substitutional Ru on the Al site at the Σ3 (111)[1-10] symmetric tilt grain boundary of CsCl-type RhAl, Γ = 1/0.61 atoms/nm² by r2SCAN (remark: not checked against measurements) -> segregation energy from a substitutional site in bulk RhAl (negative if bound) (most stable site) -0.61 eV